Simulation summary

ensemble Monte Carlo (on r2SCAN's valleys corrected by HSE06, with an input set by hand) predicts that MgZn$_2$Se$_3$ (space group Cc) (bands: hse06, direction: fastest, kelvin: 300, field: 100, length: 50, height: 0.9) (remark: with an input chosen by hand) has a mean velocity of electrons over their first 50 nm at 100 kV/cm of 2.79 10⁷ cm/s and an electron mobility along the field by Monte Carlo of 600 cm²/(V s).